First-principles data

Q: What does rVV10 give for 3C-SiC (F-43m)?
A: The D_calc is 3.139 g/cm3, the ⟨dNN⟩ is 1.903 Å, the a is 4.394 Å and the min. NN distance for Si is 1.903 Å.
Experimentally, it has a density of 3.19 g/cm³ (β, polycrystal, CVD, 99.4% dense, 0.05 um grains) and a = 4.358 Å (β).